First-principles data

crystal; space group; functional; result; measured
triclinic YbMnSiO5; No. 2; r²SCAN; mean atomic volume 11 Å^3/atom; -
monoclinic manganese(III) oxide hydroxide; No. 9; r2SCAN+U; "maximum spin polarization of the current over all directions 0.00 %; maximum altermagnetic spin splitting 0.00 eV; mean altermagnetic band splitting 0.000 eV; E(lowest non-altermagnetic order) − E(lowest altermagnetic order) -18.1 meV per magnetic atom"; -
monoclinic Rb3AsTeSeS2; No. 14; HSE; net magnetic moment μ 0.0 μ_B/atom; -
trigonal LiTi2Fe2Rh4Ga3; No. 164; GGA-PBEsol; formation energy per atom -0.6 eV atom⁻¹; -
HgSe; P42/mnm; r2SCAN+rVV10; calculated E_gap 0.0 eV; HgSe (F-43m): band gap 0.0 eV (zero-gap material)
rhombohedral bismuth aluminum oxide BiAl3O6; No. 148; r2SCAN+rVV10; calculated E_gap 3.4 eV; -
Sc4N; R-3m; r²SCAN; formation energy per atom -0.9 eV atom⁻¹; -
hexagonal titanium tungsten carbide TiWC2; No. 194; r²SCAN; compression modulus 330 GPa; -